DFT results

## (110) intermetallic Pd8Al21 surface (I41/a), outermost layer 2 Al (out of 3 Al), subsurface Pd and, on the other side, outermost layer Al (out of 3 Al), subsurface Al and Pd
r2SCAN results
mean surface energy: 1.42 J/m²
mean tensile surface stress averaged over directions: 1.4 N/m

## molybdenum manganese gallium carbide (Mo3MnGa2C2) (P3m1), (10-11)-oriented surface, outermost layer Ga, subsurface Mo and C and, on the other side, outermost layer Mo, subsurface C
r2SCAN results
mean surface energy: 1.84 J/m²
mean tensile surface stress averaged over directions: 2.1 N/m

## neodymium phosphide (NdP5) (P21/m), (010)-oriented surface, outermost layer P, subsurface P, P and P and, on the other side, outermost layer NdP, subsurface P
r2SCAN results
mean surface energy: 0.91 J/m²
empty surface states below conduction bottom: 0.12 eV
mean tensile surface stress averaged over directions: 1.3 N/m

## hafnium zirconium oxide (HfZrO) (P21/c), (010)-oriented surface, outermost layer 2 O, subsurface HfZr and, on the other side, outermost layer HfZr, subsurface HfZr
r2SCAN results
mean surface energy: 2.09 J/m²
mean tensile surface stress averaged over directions: 0.8 N/m

## Zr3SiC (Cmcm), (010) surface, ending in 2 Zr over Zr and, on the other side, ending in 2 Si over 2 Zr
r2SCAN results
mean surface energy: 2.25 J/m²
mean tensile surface stress averaged over directions: 0.4 N/m

## (0001) hexagonal Laves phase Co2Mg surface, outermost layer Co, subsurface Mg and, on the other side, outermost layer Mg, subsurface 3 Co
r2SCAN results
mean surface energy: 1.84 J/m²
mean tensile surface stress averaged over directions: 1.7 N/m

## iron tin nitride (Fe7SnN2) (P4/mmm), (100)-oriented surface, outermost layer Fe4N2, subsurface Fe3Sn and, on the other side, outermost layer Fe3Sn, subsurface Fe4N2
r2SCAN results
mean surface energy: 1.34 J/m²
mean tensile surface stress averaged over directions: 1.7 N/m

## (010) CuCaSrGeSi2 surface (Fmmm), outermost layer 0.5 Sr (out of SrCa), subsurface CuGeSi2 and, on the other side, outermost layer Sr0.5Ca (out of SrCa), subsurface CuGeSi2
r2SCAN results
mean surface energy: 1.17 J/m²
mean tensile surface stress averaged over directions: 0.3 N/m

## mercury tin selenide (HgSnSe) (Cmme), (010)-oriented surface, outermost layer SnSe, subsurface Hg and, on the other side, outermost layer Hg, subsurface SnSe
r2SCAN+rVV10 results
mean surface energy: 0.38 J/m²
mean tensile surface stress averaged over directions: 0.1 N/m

## (102) L-SbOF surface, outermost layer half a layer of Sb, subsurface F (out of OF), O and Sb and, on the other side, outermost layer Sb, subsurface F, O (out of OF), half a layer of Sb and OF
r2SCAN+rVV10 results
mean surface energy: 0.24 J/m²
mean tensile surface stress averaged over directions: 0.1 N/m

## vanadium oxide (VO2) (Pca21), (100)-oriented surface, outermost layer O, subsurface O and V
r2SCAN+U results
mean surface energy: 1.06 J/m²
filled surface states above valence top: 0.20 eV
mean tensile surface stress averaged over directions: -0.1 N/m

## hafnium titanium palladium arsenide (Hf2TiPd4As4) (Pm), (001)-oriented surface, outermost layer Hf, subsurface As, Pd, Pd, As, Hf and Ti and, on the other side, outermost layer As, subsurface Pd, Pd, As and Ti
r2SCAN results
mean surface energy: 1.47 J/m²
mean tensile surface stress averaged over directions: 1.3 N/m

## (10-10) intermetallic Ba2Sr3InAl5 surface (P-6m2), outermost layer 2 Ba, subsurface 2 Al and, on the other side, outermost layer Sr2InAl, subsurface SrAl2
r2SCAN results
mean surface energy: 0.68 J/m²
mean tensile surface stress averaged over directions: 0.5 N/m

## (001) intermetallic Co2Al9 surface (P21/c), outermost layer Co, subsurface 2 Al and, on the other side, outermost layer Al, subsurface 3 Al
r2SCAN results
mean surface energy: 1.61 J/m²
mean tensile surface stress averaged over directions: 1.4 N/m

## titanium zinc boride (Ti2ZnB2) (Cmmm), (010)-oriented surface, outermost layer Ti, subsurface B and, on the other side, outermost layer Zn, subsurface Ti
r2SCAN results
mean surface energy: 2.02 J/m²
mean tensile surface stress averaged over directions: 2.4 N/m

## (102) intermetallic Sc2NiIrAl4 surface (Amm2), outermost layer half a layer of Sc, subsurface Sc and Al and, on the other side, outermost layer half a layer of Sc, subsurface Al
r2SCAN results
mean surface energy: 1.80 J/m²
mean tensile surface stress averaged over directions: 0.7 N/m

## holmium cadmium germanide (Ho2CdGe2) (P4/mbm), (100)-oriented surface, outermost layer Cd, subsurface Ge and, on the other side, outermost layer Ge, subsurface Ho
r2SCAN results
mean surface energy: 1.18 J/m²
mean tensile surface stress averaged over directions: 0.7 N/m

## (001) intermetallic Nd2Zn5Sn surface (Cmcm), outermost layer Zn, subsurface Zn and Nd and, on the other side, outermost layer NdZnSn, subsurface Zn
r2SCAN results
mean surface energy: 1.24 J/m²
mean tensile surface stress averaged over directions: 0.9 N/m

## La4PtAu3 (Pmm2), (001) surface, ending in La over Au
r2SCAN results
mean surface energy: 0.74 J/m²
mean tensile surface stress averaged over directions: 0.9 N/m

## niobium nickel germanide (Nb9Ni4Ge) (I4/mcm), (100)-oriented surface, outermost layer Nb, subsurface Nb and 2 Ni and, on the other side, outermost layer Ni, subsurface Nb
r2SCAN results
mean surface energy: 2.71 J/m²
mean tensile surface stress averaged over directions: 1.3 N/m

## GaAl4Sb5 (Imm2), (011) surface, ending in half a plane of Sb over Al, Sb, Al, Sb, Al, Sb and Al and, on the other side, ending in half a plane of Sb over Ga
r2SCAN+rVV10 results
mean surface energy: 0.98 J/m²
mean tensile surface stress averaged over directions: 0.6 N/m

## Ag2Al2Te3Se (C2), (110) surface, ending in Se over Al and, on the other side, ending in Ag over Te
r2SCAN+rVV10 results
mean surface energy: 0.45 J/m²
mean tensile surface stress averaged over directions: 0.0 N/m

## (011) intermetallic Y3Rh3Ga8 surface (Immm), outermost layer Ga, subsurface Rh and, on the other side, outermost layer Ga, subsurface Y
r2SCAN results
mean surface energy: 1.38 J/m²
mean tensile surface stress averaged over directions: 0.9 N/m

## (100) intermetallic ScTi2 surface (Cmcm), outermost layer Sc, subsurface Ti and, on the other side, outermost layer Ti, subsurface Ti
r2SCAN results
mean surface energy: 1.53 J/m²
mean tensile surface stress averaged over directions: 2.2 N/m